{"compound": "CaGa2Ru(001) surface", "space_group": "Pnma", "system": "8.8 Å film", "method": "r²SCAN", "surface energy [J/m²]": 1.32}
{"compound": "GaNiV", "space_group": "I4mm", "system": "neutral antisite nickel on the vanadium sublattice (Ni_V), 27-atom cell", "method": "BEEF-vdW", "density of states within about 0.4 eV of the Fermi level [states/eV per atom]": 0.830}
{"compound": "ScHfPt6", "space_group": "P4/mmm", "method": "PBEsol", "density of states within about 0.4 eV of the Fermi level [states/eV per atom]": 0.441}
{"compound": "TiNb2N3", "space_group": "P-6m2", "method": "PET-MAD-S 1.6 (machine-learned potential)", "formation energy [eV per atom]": -1.55}
{"compound": "CaIn8Y3", "space_group": "R3m", "method": "r²SCAN", "formation energy [eV per atom]": -0.47}
{"compound": "CoSi4Ti", "space_group": "R-3m", "method": "PBEsol", "formation energy [eV per atom]": -0.49}
{"compound": "In4S3Se3(100) surface", "space_group": "C2", "system": "19.6 Å film", "method": "HSEsol", "calculated band gap [eV]": 1.00}
{"compound": "Cu2Fe3Ni3", "space_group": "Cmmm", "method": "PBEsol", "density [g/cm³]": 8.905, "mean distance to the nearest neighbour [Å]": 2.457, "lattice constant a [Å]": 6.880, "lattice constant b [Å]": 7.249, "lattice constant c [Å]": 3.520, "mean distance from Cu to its 12 nearest neighbours [Å]": 2.495}
{"compound": "Hf7Zr3", "space_group": "Immm", "system": "(100) surface, 9.6 Å film", "method": "HSE06", "work function [eV]": 4.22}
{"compound": "ThCr2Si2-type As2BaRu2(101) surface", "system": "7.8 Å film", "method": "PET-OMAD-S (machine-learned potential)", "surface energy [J/m²]": 1.31}
{"compound": "MgPdRhZn", "space_group": "F-43m", "method": "PET-OMAD-S (machine-learned potential)", "volume [Å³ per atom]": 14.0}
{"compound": "Lu2Si2O7", "space_group": "C2/m", "system": "Rh substituting for Si, 1 in 6", "method": "r²SCAN", "net spin moment of the cell [μB]": 1, "largest spin moment on one atom [μB]": 0.502}
{"compound": "HfInSe2", "space_group": "R3m", "system": "neutral vacancy on the hafnium sublattice (V_Hf), 28-atom cell", "method": "TASK", "density of states within about 0.4 eV of the Fermi level [states/eV per atom]": 0.224}
{"compound": "rubidium hexabromotellurate(IV)", "space_group": "I4/m", "system": "(101) facet, 18.6 Å film", "method": "TASK", "electron affinity [eV]": 3.26}
{"compound": "Cl2LiRb", "space_group": "P4/nmm", "method": "r2SCAN+rVV10", "calculated smallest direct gap [eV]": 5.978}
{"compound": "CrRh2", "system": "thin film exposing the (10-10) face, about 12 Å thick, with Pt for the outermost Rh", "method": "PBEsol", "magnetic moment [μB per atom]": 0.24}
{"compound": "MoNTa", "space_group": "P4/nmm", "system": "substitutional lithium on the molybdenum site (Li_Mo), 12.5% Li", "method": "N12", "density of states within about 0.4 eV of the Fermi level [states/eV per atom]": 0.366}
{"compound": "CdKO2Rb(110) surface", "space_group": "I4mm", "system": "8.5 Å film", "method": "WC", "electron affinity [eV]": 1.88}
{"compound": "Pd4SSe7", "space_group": "P3m1", "method": "rVV10", "volume [Å³ per atom]": 20.7}
{"compound": "Br4Cl2NiRb2(101) surface", "space_group": "I4/mmm", "system": "11.6 Å film", "method": "r²SCAN", "mean distance to the nearest neighbour [Å]": 2.576, "distance between the film's outermost nuclei [Å]": 8.749, "shortest distance between two atoms [Å]": 2.226}
{"compound": "GaH2K(001) surface", "space_group": "Cmcm", "system": "18.0 Å film", "method": "r²SCAN", "distance between the film's outermost nuclei [Å]": 16.22, "shortest distance between two atoms [Å]": 1.622}
{"compound": "CMoN4Nb4", "space_group": "P3m1", "system": "neutral antisite niobium on the molybdenum sublattice (Nb_Mo), 40-atom cell", "method": "optB88-vdW", "density of states within about 0.4 eV of the Fermi level [states/eV per atom]": 0.213}
{"compound": "chromium thiochloride", "space_group": "P3m1", "system": "two-dimensional crystal, 3 layers", "method": "HISS", "magnetic moment [μB per atom]": 1.00}
{"compound": "PtS10Sn4", "space_group": "P-3m1", "system": "neutral vacancy on the sulfur sublattice (V_S) (site 2 of 5), 45-atom cell, from the pure elements", "method": "r2SCAN+D3(BJ)", "formation energy [eV]": 2.00}